Simulation summary

* rutile TiO2 (P42/mnm), Pt on Ti's site: DD-RSH-CAM (remark: a charge may not be stable) emission bandwidth at 300 K for electron capture by a center of charge +1 0.69 eV
* bare Rh(111) slab, O atom (bonded to 3 Rh of the surface; one of 2 alike) of the adsorbed product of the step O2 → O* + O* (O2 dissociates at its O-O bond), areal coverage of 1.01 per square nanometer: r2SCAN+rVV10 (remark: the product may have lower forms) length of the O-Rh bond to the substrate 1.98 Å, height along the surface normal, measured from the adsorbate-free slab's topmost heavy atom 1.3 Å
* Zn_3 cluster adsorbed on W(110), lowest-energy geometry found, no chemical reaction with the support: RPBE (remark: the same calculation in r2SCAN+rVV10 missed its lab check) island binding energy per atom with respect to well-separated adatoms (> 0 if bound) 0.08 eV, adatom detachment energy (one atom, final state an isolated adatom) 0.16 eV, E<sub>f</sub>/atom, referenced to the bulk metal -0.47 eV, E<sub>b</sub>/n relative to isolated gas-phase atoms (positive = bound) 1.21 eV
* gas-phase reaction CH3C(CH3)C(CH3)CH3 → CH3C(CH3)CCH3 + CH3: PBE0-D3(BJ) (remark: not checked against measurements) molar reaction enthalpy at 298 K 393.7 kJ/mol, ΔrS at 298 K, 1 bar 177 J/(mol K)
* c-CH<sub>2</sub>CHCHCHCHCH on TiN(100) with mixed N/Ti termination: rev-vdW-DF2 (remark: this method missed its lab check) formation energy referenced to gas-phase CH<sub>4</sub> and H<sub>2</sub> 5.74 eV
* LaRh2Ge2 (I4/mmm), r2SCAN structure: r2SCAN + SOC + Boltzmann transport with a constant relaxation time (remark: the same calculation in r2SCAN missed its lab check on Hall coefficients for a constant mean free path; a component's sign depends on the scattering that is assumed; so anisotropic that a polycrystal's value can lie far from the mean) weak-field ordinary Hall coefficient at 295 K with the magnetic field along the a axis 4.93 ×10⁻¹⁰ m³/C, low-field ordinary R<sub>H</sub> (295 K, H ∥ c) 2.27 ×10⁻¹⁰ m³/C, 295 K ordinary Hall coeff. (low field, avg. over directions, − for electrons, + for holes) 4.04 ×10⁻¹⁰ m³/C
* the reaction CH3NH2* → CH3* + NH2* on Al-terminated θ-CuAl2(001): harmonic transition-state theory on r2SCAN+rVV10//rev-vdW-DF2 (remark: the same calculation in rev-vdW-DF2 missed its lab check on barriers) log10 of the forward rate constant in s⁻¹ at 200 °C -8.1, log10 of the forward rate constant in s⁻¹ at 300 °C -4.3, log10 of the forward rate constant in s⁻¹ at 400 °C -1.7, log10 of the reverse rate coefficient in s⁻¹ per surface site at 300 °C, for unit coverages of the reacting species -16.1, log10 of the reaction probability per gas-surface collision at 300 °C -10.7
* Si(111) with a full monolayer of H in on-top sites, band of the symmetric C-H stretch of CH3 bonded to Si (3 modes per cell) at the reacting site after the step Si-H* + SiMe3(NMe2) → Si-SiMe3* + HNMe2, cell covering 1.2 square nanometres: r2SCAN+rVV10 (remark: the product may have lower forms) mean bond distance of the stretching bonds 1.094 Å, longitudinal Cartesian force constant between the bonded atoms 30.0 eV/Å²
* wurtzite zinc monoxide, point defect Pd<sub>Zn</sub>: r2SCAN with HSE06 band edges (remark: less sure for a partly filled d or f shell; the host's gap may be too narrow) E(0/+) - E<sub>VBM</sub> 1.45 eV, E<sub>CBM</sub> - E(0/+) 1.10 eV
* a 5-layer stack of GaS in AbbA BccB AbbA BccB AbbA stacking, sites lettered from the bottom, anions in capitals: LDA (remark: not checked against measurements) vertical distance between the adjacent surface atomic planes of layers 1 and 2, counted from the bottom 3.024 Å, vertical distance between the adjacent surface atomic planes of layers 2 and 3, counted from the bottom 3.018 Å, vertical distance between the adjacent surface atomic planes of layers 3 and 4, counted from the bottom 3.018 Å, vertical distance between the adjacent surface atomic planes of layers 4 and 5, counted from the bottom 3.024 Å
* CHCHC(a) → CHC(a) + CH(a), Al<sub>3</sub>Sc(111), Al/Sc termination: RPBE//rev-vdW-DF2 (remark: not checked against measurements) surface reaction energy ΔE, each adsorbate in its own cell 0.88 eV
* adsorbed Ni(C<sub>2</sub>H<sub>5</sub>)Cl on Al/Ni-terminated NiAl(110): rev-vdW-DF2 (remark: this method missed its lab check) E<sub>f</sub> (vs. Ni(s), CH<sub>4</sub>(g), HCl(g), H<sub>2</sub>(g)) 0.53 eV
* CHC* dissociation to CH* + C* on δ-Ni<sub>2</sub>Si(100) (Ni termination, b < a < c setting): RPBE//rev-vdW-DF2 (remark: not checked against measurements) surface reaction energy ΔE, each adsorbate in its own cell 1.00 eV
* Ge vacancy close to the interface of a Si<sub>0.5</sub>Ge<sub>0.5</sub> epilayer pseudomorphically strained to Si(001), 2.1 Å into the Si0.5Ge0.5 from interface 1, at a site bonded to 2 Ge + 2 Si, Fermi level at the VBM of Si0.5Ge0.5, against Ge: HSE06 (remark: one site in one model; not checked against measurements) formation energy of the 0 charge state 3.22 eV, formation energy of the -1 charge state 3.52 eV, formation energy of the -2 charge state 3.97 eV
* 0°-aligned H-MoTe<sub>2</sub> homobilayer with the top layer's anions over the bottom layer's cations (AbA BcB), biaxially strained by -2%, stacking written from the bottom layer up, anion sites capitalized: optB86b-vdW (remark: not checked against measurements; sensitive to the choice of valence shells) van der Waals gap (distance between facing atomic planes) 3.496 Å
* monoclinic hafnium dioxide (P2<sub>1</sub>/c, no. 14), point defect Ir<sub>Hf</sub>, net spin moment: 3 μB for charge +2, 2 μB for charge +1, metastable defect configuration for charge +1: r²SCAN (remark: the spin is unsure; such values missed their lab check) relaxation energy in charge state +2, from the equilibrium geometry of charge state +1 0.63 eV, Huang–Rhys factor S for relaxation in charge state +2 from the geometry of charge state +1 16, effective phonon energy at charge +2, +2/+1 configuration coordinate 27 meV, relaxation energy in charge state +1, from the equilibrium geometry of charge state +2 0.73 eV, Huang–Rhys factor S for relaxation in charge state +1 from the geometry of charge state +2 19, effective phonon energy at charge +1, +2/+1 configuration coordinate 29 meV
* InGaZnO<sub>4</sub> (amorphous, quench rate = 270 K/ps), Zn atom (with a share of the trapped electrons; neighbours O at 1.91, 1.94 and 1.94 Å; nearest metal Zn at 2.42 Å; 3.64 Å from the defect) at interstitial H (charge -1; as a hydroxyl; nearest metals In at 2.7 Å, In at 2.8 Å, Ga at 3.2 Å, In at 3.5 Å and Zn at 3.5 Å): HSE06 on r2SCAN geometries (remark: such values missed their lab check; a learned potential made the glass; it may ionize in a larger cell; metals trap two of the electrons, and in HSE06 such forms are almost never as stable as charge +1; the sign means little, as η is near 1) ⁶⁷Zn quadrupolar coupling constant C_Q -8.9 MHz, η (EFG) 0.94
* aqueous reaction between the HF<sub>2</sub>⁻ anion and Si(OH)<sub>3</sub>-H that breaks the Si–H bond, 3 additional explicit water molecules, 1 M etchant, associative mechanism: B3LYP-D4/C-PCM (remark: this method missed its lab check) Gibbs free energy increase at 25 °C between the two points that define the ωB97M-V barrier 75.7 kJ/mol
* an isolated pair of neutral Rb and Hf atoms, lowest electronic state found, classical scattering by the repulsive part of the potential, Rb striking Hf at rest, by laboratory energy: scalar-relativistic r2SCAN (remark: not checked against measurements) nuclear stopping power per unit atomic number density at 148 eV 334 eV Å², nuclear stopping power per unit atomic number density at 444 eV 626 eV Å², nuclear stopping power per unit atomic number density at 1479 eV 1160 eV Å², nuclear stopping power per unit atomic number density at 4437 eV 1930 eV Å²
* amorphous Al2O3 with 7.2 OH per nm², reaction Mo(C6H6)2 → Mo(C6H6)* + C6H6 at a full inhibitor layer of acetylacetone (enol) (bound by Hacac + OH* → C5H7O2* + H2O; 3.6 per nm²), 1.11 nm² cell: r2SCAN+rVV10 (remark: not checked against measurements; a structure isn't fully relaxed; one patch of a glass that a learned potential made; the slab has a lower form) energy of the adsorbed products relative to the separated reactants 0.67 eV, net reaction energy with reactants and products at infinite separation 1.20 eV
* the reaction RuHCl3* + H* → RuCl3* + H2* on Ru(0001): harmonic transition-state theory on RPBE//rev-vdW-DF2 (remark: only an estimate, as no saddle converged; further bonds break past the saddle) 200 °C forward rate constant per site at unit coverages, log10(k/s⁻¹) 4.4, 300 °C forward rate constant per site at unit coverages, log10(k/s⁻¹) 6.5, 400 °C forward rate constant per site at unit coverages, log10(k/s⁻¹) 8.0, log10 of the reverse rate coefficient in s⁻¹ per surface site at 300 °C, for unit coverages of the reacting species 12.1
* isolated slab with 6 metal-atom layers built from bulk P21/c ZrO<sub>2</sub> in the (100) orientation, 4 H<sub>2</sub>O adsorbed on each surface per 28 Å² cell: one-shot HSE06 on r2SCAN+rVV10 orbitals and geometries (remark: this method missed its lab check; some molecules are loosely bound and turn easily; sensitive to the arrangement of H; the k-mesh can miss a band edge) bulk-based ionization potential (IP) of the surface with higher E<sub>vac</sub> 8.50 eV, ionization energy from the bulk VBM at the surface with the lower vacuum level 8.41 eV
* Ir (Fm-3m), Nb on Ir's site at the 1/2⟨110⟩ 60° dislocation, Burgers vector 1/2⟨110⟩, line along ⟨110⟩, glide plane (111), one defect per 8.1 Å of line: PBEsol nearest-neighbor distance of Nb at the dislocation core 2.63 Å, Löwdin Q(Nb), core site 0.17 e, lowest-energy site to core center distance 4.2 Å, Voronoi excess volume of its most favourable core site before segregation 8.2 %
* regular N atom near the interface of nitrided SiO2 on the polar faces of 4H-SiC, 1.1 Å into the amorphous SiO2 from interface 1, the Si face, (0001), of 4H-SiC against nitrided SiO2, total charge +1, reaction: H in a bond of the channel → H on the interface's N: r2SCAN + harmonic transition-state theory (remark: one path at one site in one model; the products have a lower arrangement; only H's modes are counted; no tunnelling; not checked against measurements) k<sub>H</sub>/k<sub>D</sub> for the reverse reaction at 125 °C 4.6, k<sub>H</sub>/k<sub>D</sub> for the reverse reaction at 400 °C 2.5
* α-cristobalite SiO2(101) with 4.9 single silanols per nm², etch step (*O)GeF3 + H2O(g) → *OH + GeF3(OH)(g) (H2O breaking the last Ge-O back bond; once the site has reacted with 2 HF; Ge in place of the reacting Si atom; the site also has a dative bond to *OH), 1.63 nm² cell: r2SCAN+rVV10 calculated pre-reaction bandgap of the thin slab with surface states 5.40 eV, calculated thin-slab band gap including surface states after the reaction step and removal of any gaseous product 6.52 eV
* gaseous Ga(dmae), dmae: 2-dimethylaminoethoxo: ωB97M-V//PBE0-D3(BJ) ground-state multiplicity 1
* NbCl<sub>5</sub>* + SiH<sub>3</sub>* → NbCl<sub>4</sub>* + SiH<sub>3</sub>Cl* on NbSi<sub>2</sub>(10-12) (Si termination): RPBE//rev-vdW-DF2 (remark: only an estimate, as no saddle converged; further bonds break past the saddle) activation energy E<sub>a</sub> (reference: reactants adsorbed separately) 1.58 eV
* polar orthorhombic ZrO<sub>2</sub> with C substituting for 6.25% of the cations, fully relaxed, one Zr<sub>30</sub>C<sub>2</sub>O<sub>64</sub> SQS, uniform shift-across (SA) switching path through Pbcm, O passing through the cation planes: r2SCAN+rVV10 average relative displacement of anions and cations on polarization reversal 0.750 Å, effective anion charge averaged over the switching path -2.01 e
* β-Si3N4(0001) with 6.0 OH and 6.0 NH per nm², reaction N-H* + butanal → N-(butanal·H)*, 1.50 nm² cell: ωB97M-V//r2SCAN+rVV10 (remark: r2SCAN+rVV10 missed its lab check on barriers; a lower path may exist; the slab has a lower form) surface reaction barrier starting from the adsorbed state 2.45 eV, transition-state energy relative to the separated reactants 1.66 eV
* Al<sub>0.67</sub>Sc<sub>0.33</sub>N:Ga (8.33 cat%), layered hexagonal structure with the layers fixed flat, in-plane cell vectors of the wurtzite phase's (0001) plane scaled by +1% biaxial strain, one special quasi-random Al<sub>28</sub>Sc<sub>16</sub>Ga<sub>4</sub>N<sub>48</sub> cell: LDA (remark: not checked against measurements) cell parameter a 3.280 Å, cell length c 4.406 Å
* one Cu atom on free-standing pristine hexagonal bilayer SiO2: RPBE on r2SCAN+rVV10 geometries (remark: not checked against measurements) ΔE‡ for passage through the sheet from the most stable site 0.24 eV
* bare Ru(0001) versus amorphous SiO2 with 4.1 OH per nm², initial uptake of tris(tert-butoxy)(hydroxy)silane with no inhibitor, precursor at 10 Pa: transition-state theory on rev-vdW-DF2//r2SCAN+rVV10 (no better than guessing on published processes) (remark: this method missed its lab check on sticking probabilities; first steps on ideal surfaces, not a film's selectivity; one patch of a glass that a learned potential made; the limits are for a further step that takes 1 s or no time; the slab has a lower form; this approach missed its lab check on selectivity) minimum log10 ratio of the uptake rate on Ru(0001) to that on SiO<sub>2</sub> at 150 °C 0.0, minimum log10 ratio of the uptake rate on Ru(0001) to that on SiO<sub>2</sub> at 250 °C 5.5, minimum log10 ratio of the uptake rate on Ru(0001) to that on SiO<sub>2</sub> at 350 °C 5.8, orders of magnitude by which uptake on Ru(0001) is faster than on SiO<sub>2</sub> at 150 °C, upper limit 5.4, orders of magnitude by which uptake on Ru(0001) is faster than on SiO<sub>2</sub> at 250 °C, upper limit 7.8, orders of magnitude by which uptake on Ru(0001) is faster than on SiO<sub>2</sub> at 350 °C, upper limit 7.7